Task: estimate the HSE06 hybrid DFT result for NiHfP [P-6m2].
Answer: lowest Γ-point phonon frequency excluding acoustic modes (imaginary reported as negative) 145.1 cm-1

Task: estimate the optB86b-vdW result for AgCu [P6/mmm].
Answer: lowest Γ-point phonon frequency excluding acoustic modes (imaginary reported as negative) -63.24 cm-1

Task: estimate the PET-OMat-S (machine-learned potential) result for SnPb3SeTe3 [P4/mmm] (ε_biax = +3% in the (001) plane, all other strains zero).
Answer: lowest Γ-point phonon frequency excluding acoustic modes (imaginary reported as negative) -64.52 cm-1

Q: What does BEEF-vdW give for TiZrTe4 [P2/m]?
A: The lowest Γ-point phonon frequency excluding acoustic modes (imaginary reported as negative) is 48.97 cm-1.

Q: What does SevenNet-0 (machine-learned potential) give for D1a Ni4Mo (ε_biax = +3% in the (001) plane, all other strains zero)?
A: The lowest Γ-point phonon frequency excluding acoustic modes (imaginary reported as negative) is 142.0 cm-1.

Q: What does r2SCAN+D3(BJ)-ATM give for In4GaP5 [I-4]?
A: The lowest Γ-point phonon frequency excluding acoustic modes (imaginary reported as negative) is 80.15 cm-1.

Q: What does EAM (force field) give for Ni5Ta [Cmmm] (-2.25% equibiaxial strain in (001))?
A: The lowest Γ-point phonon frequency excluding acoustic modes (imaginary reported as negative) is 142.6 cm-1.

Q: What does DFT (PBEsol) give for CdZr2C [P6_3/mmc]?
A: The lowest Γ-point phonon frequency excluding acoustic modes (imaginary reported as negative) is 28.45 cm-1, the phonon resistivity ρ_ph perpendicular to c at T = 300 K is 28.57 uOhm cm, the phonon-limited electrical resistivity ρ_c at 300 K is 144.2 uOhm cm, the electron-phonon coupling strength λ is 0.570 and the electronic MFP λ_e (T = 300 K) is 4.388 nm.

Task: estimate the DFT-LDA result for BaSiF6 [R-3m] (+3% axial strain along [0001] at fixed cross-section).
Answer: lowest Γ-point phonon frequency excluding acoustic modes (imaginary reported as negative) -58.36 cm-1

Q: What does DFT (PBEsol) give for NbCo2Cu [Fm-3m] (on the lattice of NbCo2Al)?
A: The lowest Γ-point phonon frequency excluding acoustic modes (imaginary reported as negative) is 182.8 cm-1.

Q: What does PET-OMat-S (machine-learned potential) give for gamma′-Co4N (+2% axial strain along [111] at fixed cross-section)?
A: The lowest Γ-point phonon frequency excluding acoustic modes (imaginary reported as negative) is 100.0 cm-1.

Task: estimate the r2SCAN meta-GGA result for SnZn2SiN4 [I-4] (+1% equibiaxial strain in (001)).
Answer: lowest Γ-point phonon frequency excluding acoustic modes (imaginary reported as negative) 162.3 cm-1, mean high-frequency relative permittivity 5.721 and polarization-averaged long-wavelength refractive index 2.392

Task: estimate the r2SCAN meta-GGA result for Zr2S [P6_3/mmc].
Answer: lowest Γ-point phonon frequency excluding acoustic modes (imaginary reported as negative) 84.33 cm-1

Task: estimate the PET-OMat-S (machine-learned potential) result for PtCuRu2O8 [Immm].
Answer: lowest Γ-point phonon frequency excluding acoustic modes (imaginary reported as negative) 128.8 cm-1

Q: What does SOGGA give for Na2CdSTe [P3m1] (+3.38% shear strain between [1-100] and [0001])?
A: The lowest Γ-point phonon frequency excluding acoustic modes (imaginary reported as negative) is 77.93 cm-1.

Q: What does r2SCAN meta-GGA give for Sc3As2 [R-3m]?
A: The lowest Γ-point phonon frequency excluding acoustic modes (imaginary reported as negative) is 98.29 cm-1.

Task: estimate the r2SCAN meta-GGA result for BaBiO2I [I4mm] (+6.75% shear strain between [100] and [001]).
Answer: lowest Γ-point phonon frequency excluding acoustic modes (imaginary reported as negative) 52.44 cm-1, mean high-frequency relative permittivity 5.078 and polarization-averaged long-wavelength refractive index 2.253

Q: What does DFT (PBEsol) give for TiRhCu [C2/c] (+1.5% biaxial strain in the (010) plane)?
A: The lowest Γ-point phonon frequency excluding acoustic modes (imaginary reported as negative) is 57.75 cm-1.

Task: estimate the PET-MAD-S 1.6 (machine-learned potential) result for WMg3N3 [Cmcm].
Answer: lowest Γ-point phonon frequency excluding acoustic modes (imaginary reported as negative) 119.4 cm-1

Task: estimate the MACE-MPA-0 (machine-learned potential) result for CdAuLaGe2 [I-4m2].
Answer: lowest Γ-point phonon frequency excluding acoustic modes (imaginary reported as negative) 32.71 cm-1

Task: estimate the DFT (PBEsol) result for Zn2RbBO3Cl2 [R32] (at 1.5 GPa).
Answer: lowest Γ-point phonon frequency excluding acoustic modes (imaginary reported as negative) 34.11 cm-1, mean high-frequency relative permittivity 2.611, polarization-averaged long-wavelength refractive index 1.616 and double refraction (n_e − n_o) -0.016

Q: What does r2SCAN meta-GGA give for Pb6S3SeTe2 [C2/m]?
A: The lowest Γ-point phonon frequency excluding acoustic modes (imaginary reported as negative) is -33.52 cm-1.

Task: estimate the DFT (PBEsol) result for CaMn3O6 [R3].
Answer: lowest Γ-point phonon frequency excluding acoustic modes (imaginary reported as negative) 177.8 cm-1

Task: estimate the HSE06 hybrid DFT result for CsCN [Pmmn].
Answer: lowest Γ-point phonon frequency excluding acoustic modes (imaginary reported as negative) 29.86 cm-1